Computed values

rVV10 run on ordered HgTe0.375Se0.625 (space group Cm, no. 8) finished: mean distance from the Hg site to its first shell of neighbours = 3.008 Å
r2SCAN+D3(BJ) run on C2H3HgClN (space group P2_1/m, no. 11) finished: mean distance from the Hg site to its first shell of neighbours = 2.269 Å